First-principles data

α-Al2O3 (R-3c), vacancy of O next to a vacancy of O, charge +1, spin 1/2, about Ci symmetry, nucleus: Al with 5 O at 1.80 to 1.97 Å, 2.92 Å from the atom with the most spin, mean of 2 alike | HSE06 | ²⁷Al quadrupolar coupling constant: 5.11 MHz | EFG asymmetry parameter η: 0.39 | spin density integrated over the atom's Voronoi cell: 0.079 electrons | site-projected net spin of s character (PAW sphere): 0.003 electrons | site-projected net spin of p character (PAW sphere): 0.009 electrons | integrated d spin density inside the atomic PAW sphere: 0.006 electrons